{"formula": "diamond cubic Si", "sg": "Fd-3m, No. 227", "case": "(Li(i) + Au(Si)) complex, charge -1, spin 1/2, about C1 symmetry, nucleus: Si with 4 Si at 2.36 to 2.37 Å, 5.85 Å from the atom with the most spin", "xc": "r2SCAN on HSE06 geometries", "remark": "the isotropic part lacks core polarization", "isotropic hyperfine constant a(²⁹Si) [MHz]": -25.3, "²⁹Si dipolar hyperfine coupling T (A∥ = a_iso + 2T) [MHz]": -3.73}
{"formula": "4H-SiC", "case": "(Ge(Si) + Al(Si)) complex, 4H polytype, charge 0, spin 1/2, on the hexagonal site of Si and the hexagonal site of Si, about C1 symmetry, nucleus: Si with 4 C at 1.88 to 1.89 Å, 7.88 Å from the atom with the most spin", "xc": "DD-PBE0 on HSE06 geometries", "remark": "probably depends on the cell's size; rough, as it's sensitive to the k-mesh; the isotropic part lacks core polarization", "isotropic hyperfine constant a(²⁹Si) [MHz]": 12.3, "²⁹Si dipolar hyperfine coupling T (A∥ = a_iso + 2T) [MHz]": -2.11}